Calculated properties

1. hexagonal ZrTiC (P-62m, no. 189): RPA@r2SCAN formation energy -0.4 eV/atom
2. CsAu3S2 (P-3m1): GGA-PBEsol formation energy -0.5 eV/atom
3. tetragonal HgCu<sub>4</sub> (I4/m, no. 87): HSE formation energy 0.0 eV/atom
4. VPd2Au (P4/mmm): GGA-PBEsol formation energy -0.2 eV/atom
5. monoclinic Rb<sub>2</sub>LiIrI<sub>5</sub>Br (Cm, no. 8): vdW-DF2 formation energy -1.2 eV/atom
6. monoclinic ordered LiSn<sub>0.5</sub>Ge<sub>0.5</sub>S<sub>2</sub> (Cm, no. 8): SevenNet-l3i5 (machine-learned potential) formation energy -0.8 eV/atom
7. orthorhombic Sc<sub>6</sub>AlN<sub>7</sub> (Immm, no. 71): WC (remark: doubtful: it includes the strain energy of another functional's geometry) formation energy -2.2 eV/atom
8. NbNi3 (Pm-3n): HSE formation energy -0.2 eV/atom [experiment: NbNi3 (δ): formation enthalpy = -130 kJ/mol]
9. tetragonal Rh<sub>3</sub>In (I4/mmm, no. 139): RPA@r2SCAN formation energy -0.2 eV/atom
10. WSe3 (Imma): GGA-PBEsol formation energy -0.1 eV/atom
11. hexagonal CaAu<sub>2</sub>Al (P6<sub>3</sub>/mmc, no. 194): GGA-PBEsol formation energy -0.7 eV/atom
12. monoclinic Ti<sub>2</sub>Au<sub>3</sub> (C2/m, no. 12): r²SCAN formation energy -0.4 eV/atom
13. cubic Fr<sub>2</sub>PdH<sub>6</sub> (Fm-3m, no. 225): r2SCAN+SOC formation energy -0.3 eV/atom
14. CsCl3 (R-3m): RPA@r2SCAN formation energy -1.2 eV/atom
15. trigonal ordered Ga<sub>0.125</sub>Al<sub>0.875</sub>Sb (P3m1, no. 156): PET-OMAD-S (machine-learned potential) formation energy -0.1 eV/atom
16. cubic VFe<sub>3</sub> (Pm-3m, no. 221): WC (remark: doubtful) formation energy -0.1 eV/atom